simulated GaSb | VASP (HSE06, coarse mesh) | radiative recombination coefficient B: 1.56 10⁻¹⁰ cm³/s | log10(direct Auger coefficient C<sub>p</sub>): -28.56 cm⁶/s | energy offset of the lowest satellite valley (X or L): 0.182 eV